Computed values

C14 Laves phase LuRe2
functional: DFT-r2SCAN
net magnetization: 0.00 μB/atom

Ba2Ta5O9 (space group P4/mmm)
functional: DFT-r2SCAN
net magnetization: 0.00 μB/atom

Ag1 Pb3 Zr5 (space group P63/mcm, #193)
functional: DFT-r2SCAN
remark: the magnetic order is undecided
net magnetization: 0.03 μB/atom

B1 Cu2 Ga1 S4 (space group I-4, #82)
functional: DFT-HSE06
net magnetization: 0.00 μB/atom

Pb3 Y1 (space group Pm-3m, #221)
functional: DFT-r2SCAN
net magnetization: 0.00 μB/atom

Pd7 Te1 (space group Fm-3m, #225)
functional: DFT-r2SCAN
net magnetization: 0.00 μB/atom

G-phase Hf6Co16Si7
functional: DFT-r2SCAN
net magnetization: 0.00 μB/atom

Ge19 I4 Sb4 (space group P-43n, #218)
functional: r2SCAN0
net magnetization: 0.00 μB/atom

Bi1 Ca1 Mg1 (space group P4/nmm, #129)
functional: r2SCAN+rVV10
remark: the magnetic order is undecided
net magnetization: 0.30 μB/atom

Mg1 O5 V2 (space group Cmcm, #63)
functional: PBE0
net magnetization: 0.00 μB/atom

Ba1 Ge2 O5 (space group P21/c, #14)
functional: r2SCANh
net magnetization: 0.00 μB/atom

In4 Ir1 Sr1 (space group Pmma, #51)
functional: DFT-r2SCAN
net magnetization: 0.00 μB/atom

AgVOF4 (space group P21/c)
functional: HSE06+D3
net magnetization: 0.00 μB/atom

As1 Be1 P1 Sn1 (space group Cc, #9)
functional: DFT-HSE06
net magnetization: 0.00 μB/atom

Ni1 O4 Ta1 (space group I41md, #109)
functional: DFT-r2SCAN
net magnetization: 0.17 μB/atom

Re1 Si1 Ta1 (space group P-62m, #189)
functional: r2SCAN+rVV10
net magnetization: 0.00 μB/atom

Al4 La1 Mg8 (space group I4/mmm, #139)
functional: DFT-r2SCAN
net magnetization: 0.00 μB/atom

Co1 F5 Tl2 (space group P4/mmm, #123)
functional: DFT-r2SCAN
net magnetization: 0.00 μB/atom

Cu3 Ge5 K2 O14 (space group P-1, #2)
functional: r2SCAN+U+rVV10
net magnetization: 0.00 μB/atom

melilite-type Ba2ZnGe2O7
functional: r2SCAN+U
net magnetization: 0.00 μB/atom

Ga1 Mg2 O6 Sb1 (space group R3, #146)
functional: DFT-r2SCAN
net magnetization: 0.00 μB/atom

Ni1 Se3 U1 (space group Pnma, #62)
functional: DFT-r2SCAN
remark: the magnetic order is undecided
net magnetization: 0.40 μB/atom

Fe8 Hf3 Zn1 (space group R3m, #160)
functional: DFT-r2SCAN
net magnetization: 1.28 μB/atom

wolframite InTaO4
functional: DFT-HSE06
net magnetization: 0.00 μB/atom

Cu4 S4 Ti1 (space group I-42m, #121)
functional: DFT-HSE06
net magnetization: 0.00 μB/atom

NdCo2In (space group Pmma)
functional: DFT-r2SCAN
remark: 4f moments left out; the magnetic order is undecided
net magnetization: 0.92 μB/atom

Sc2CoIn (space group Fm-3m)
functional: DFT-r2SCAN
net magnetization: 0.00 μB/atom

Ca3Al2O6 (space group R-3)
functional: DFT-HSE06
net magnetization: 0.00 μB/atom

Ca1 Nb1 O4 (space group P-1, #2)
functional: DFT-HSE06
net magnetization: 0.00 μB/atom

Al1 Co6 Y12 (space group Im-3, #204)
functional: DFT-r2SCAN
net magnetization: 0.06 μB/atom

L12 Zr3Al
functional: DFT-r2SCAN
net magnetization: 0.00 μB/atom

Ba2MgMoO6 (space group Fm-3m)
functional: r2SCAN+U
net magnetization: 0.00 μB/atom